[HSE] Sc2O, slab cut parallel to the (101) plane, thickness ~12 Å, Lu replacing the outermost Sc atoms: DOS near EF (about ±0.2 eV) = 0.572 states/eV per atom
[GGA-PBEsol] V (Pm-3n), (001) surface, 6.5 Å film: DOS near EF (about ±0.2 eV) = 1.606 states/eV per atom
[r²SCAN] TaMo6 (R-3m, no. 166), (10-11)-oriented surface, 7.6 Å slab: DOS near EF (about ±0.2 eV) = 0.884 states/eV per atom
[vdW-DF3-opt1] Nb2NiGe2 (C2/m, no. 12): DOS near EF (about ±0.2 eV) = 0.316 states/eV per atom
[rMS-RPBEl] BaRhIrSn2 (I-4m2, no. 119), (100)-oriented surface, 8.9 Å slab: DOS near EF (about ±0.2 eV) = 0.498 states/eV per atom
[GGA-PBEsol] Ta2WMoC4 (P3m1, no. 156): DOS near EF (about ±0.2 eV) = 0.402 states/eV per atom, shear modulus (VRH average) = 207.8 GPa, E_Hill = 519.6 GPa, elastic tensor component C11 = 606.7 GPa, elastic tensor component C12 = 211.0 GPa, elastic tensor component C13 = 161.5 GPa
[HSE12s] Sc3PtZn3Si2 (P-62m, no. 189), (10-10)-oriented surface, 11.3 Å slab: DOS near EF (about ±0.2 eV) = 0.278 states/eV per atom
[HSE] Zr2Mo3Ge4 (P2_1/c, no. 14), (010)-oriented surface, 10.2 Å slab: DOS near EF (about ±0.2 eV) = 0.397 states/eV per atom
[r²SCAN] Pd2Au6Al (C2/m, no. 12), (110)-oriented surface, 5.8 Å slab (remark: doubtful): DOS near EF (about ±0.2 eV) = 0.290 states/eV per atom
[BEEF-vdW] Sc2BiTe (R-3m, no. 166), (11-20)-oriented surface, 6.2 Å slab: DOS near EF (about ±0.2 eV) = 0.633 states/eV per atom
[v2-sregTM] Mg5Rh4Ga2 (P-1, no. 2), (001)-oriented surface, 14.9 Å slab: DOS near EF (about ±0.2 eV) = 0.360 states/eV per atom
[GGA-PBEsol] CaCo2B2N (I4/mmm, no. 139), (100)-oriented surface, 5.1 Å slab: DOS near EF (about ±0.2 eV) = 0.634 states/eV per atom, spin polarisation of the electronic states near the Fermi level = -20.57 %, highest spin moment of any atom = 0.147 μ_B
[PBEsol+D3(BJ)] Ba3Ge4 (Immm, no. 71), (100)-oriented surface, 10.6 Å slab: DOS near EF (about ±0.2 eV) = 0.409 states/eV per atom
[HISS] ZrAg5 (P4/mmm, no. 123), (110)-oriented surface, 6.2 Å slab: DOS near EF (about ±0.2 eV) = 0.375 states/eV per atom
[HSE03] CoPtZn2 (Fm-3m, no. 225), (110)-oriented surface, 10.4 Å slab: DOS near EF (about ±0.2 eV) = 0.303 states/eV per atom, spin polarisation of the electronic states near the Fermi level = -17.05 %, highest spin moment of any atom = 1.958 μ_B
[HSE] Au3In5Sn (Imm2, no. 44), (100)-oriented surface, 9.2 Å slab (remark: doubtful): DOS near EF (about ±0.2 eV) = 0.350 states/eV per atom